| compound | space group | case | method | remark | result |
|---|---|---|---|---|---|
| InAl5Sb6 | Pm | neutral Sb monovacancy (site 6 of 6), supercell of 48 atoms | r2SCAN+rVV10 | doubtful: the moment doesn't fit the electron count, so bands are partly filled on this k-mesh | total magnetization of the cell 0.501 μB; max. atomic spin moment ms 0.080 μB |
| NbRuCo4 | F-43m | Al atom occupying a Co lattice site, 1 out of 16 | HISS | doubtful: the cells may be in different spin or electronic states, so their differences needn't come from the stated change | mean density of states in a window of roughly ±0.4 eV centred on EF 0.260 states/eV per atom; DOS spin polarization near EF -28.82 %; total magnetization of the cell 31.82 μB; max. atomic spin moment ms 2.258 μB |